Computed values

Task: estimate the optB88-vdW result for WIrO4 in Cmmm.
Answer: atomic volume 11.3 A^3/atom

Task: estimate the DFT (PBE) result for HfSiO₄ in #115.
Answer: calculated lowest direct bandgap 2.382 eV

Task: estimate the rigid-ion Morse (force field) result for Ba₂TiSnO₆ (barium titanium tin oxide) in #123 (+2% biaxial strain in the (100) plane).
Answer: strain energy per atom 10.52 meV atom⁻¹ and mean in-plane normal stress in the tension-positive convention 6.084 GPa

Q: What does DFT (PBE) give for CuV₂O₆ (copper vanadium oxide) in #2 (+1.5% biaxial strain in the (010) plane, other dimensions held)?
A: The calculated band gap is 1.69 eV.

Q: What does DFT (PBEsol) give for Mg₃Zn₂CdO₆ (magnesium zinc cadmium oxide) in #157 (remark: doubtful)?
A: The average electronic part of the relative permittivity is 4.104 and the polarization-averaged long-wavelength refractive index is 2.026.

Q: What does DFT (PBE) give for GeZrTi₂O₈ in #119?
A: The atomic volume is 12.0 A^3/atom.

Q: What does MACE-MPA-0 (machine-learned potential) give for the Pb-Sn compound PbSn in #166 (-3% biaxial strain in the (10-10) plane)?
A: The lowest zone-center optical phonon frequency (negative if imaginary) is 31.19 cm-1.

Task: estimate the DFT (PBE) result for BaHg₂CTe in #156.
Answer: density 8.169 g cm⁻³, ⟨dNN⟩ 2.658 Å, a 4.469 Å, lattice constant c 7.971 Å and average distance from the Hg site to its first coordination shell 2.517 Å